First-principles data

With HSE06 with spin-orbit coupling, we obtain for CaHf4O12Sr3 (Pm) a VBM k-linear spin-splitting strength (HSE06+SOC) of 0.11 eV Å, a Rashba parameter at the conduction band minimum (HSE06) of 0.07 eV Å, an overall uniaxial spin fraction at the conduction band minimum in HSE06 of 53 %, a difference between the minimum direct gap and the fundamental gap (HSE06+SOC) of 0.00 eV, a HSE06 overall share of valence-band-edge spins along a single axis of 92 % and a ΔE_valley (VBM, HSE06) of 0.000 meV.